Computed values

ordered Sn₀.₁Ge₀.₁Si₀.₈ (R3m, no. 160)
functional: HSE12
calculated smallest direct gap: 1.230 eV

Cs₂SrOsO₆ (Fm3̄m, no. 225)
functional: WC
calculated smallest direct gap: 1.217 eV